Calculated properties

## diamond cubic Si, complex of a Ge substitutional and a Zn substitutional, charge 0, spin 1, about Cs symmetry, nucleus: Si with 1 Zn at 2.33 Å and 3 Si at 2.34 Å, 3.98 Å from the atom with the most spin
DD-PBE0 on HSE06 geometries results
remark: the ground state is unsure; rough, as it's sensitive to the k-mesh; the isotropic part lacks core polarization
A_iso(²⁹Si): 7.98 MHz
silicon-29 dipolar hyperfine coupling constant (A∥ − A_iso)/2: 0.69 MHz